crystal; system; theory; remark; mean adsorption energy per N atom (N taken from gaseous NH3 minus 3/2 H2, negative if exothermic) [eV]
layer of atomic N on the W(110) surface; 5.3 N atoms/nm²; r2SCAN+rVV10 on rescaled rev-vdW-DF2 geometries; the same calculation in rev-vdW-DF2 missed its lab check on pure metals; -1.05
layer of atomic N on the Ru(0001) surface; 5.2 N atoms/nm²; BEEF-vdW on rescaled rev-vdW-DF2 geometries; the same calculation in rev-vdW-DF2 missed its lab check on pure metals; 0.08
layer of atomic N on the Si-terminated tetragonal MoSi2(112) surface; 4.8 N atoms/nm²; BEEF-vdW on rescaled rev-vdW-DF2 geometries; the same calculation in rev-vdW-DF2 missed its lab check on pure metals; 0.09
a layer of atomic N on the Mo(110) surface; 10.7 N atoms/nm²; rev-vdW-DF2; this method missed its lab check on pure metals; -0.53
layer of atomic N on the Si-terminated C54-TiSi2(111) surface; axes a < b < c, 4.4 N atoms/nm²; rev-vdW-DF2; "this method missed its lab check on pure metals; the clean surface is partly reconstructed"; -0.57
a layer of atomic N on the Rh(111) surface; 10.6 N atoms/nm²; r2SCAN+rVV10 on rescaled rev-vdW-DF2 geometries; "the same calculation in rev-vdW-DF2 missed its lab check on pure metals; the slab may have a lower magnetic state; metastable, as a structure with two adatoms bonded lies lower"; 1.19
layer of atomic N on the Al-terminated RuAl(100) surface; 5.6 N atoms/nm²; RPBE on rescaled rev-vdW-DF2 geometries; the same calculation in rev-vdW-DF2 missed its lab check on pure metals; 0.63
layer of atomic N on the Ni/Si-terminated NiSi(111) surface; axes b < a < c, 5.2 N atoms/nm²; BEEF-vdW on rescaled rev-vdW-DF2 geometries; "the same calculation in rev-vdW-DF2 missed its lab check on pure metals; the layer reconstructs the surface, and other reconstructions may be lower"; 0.16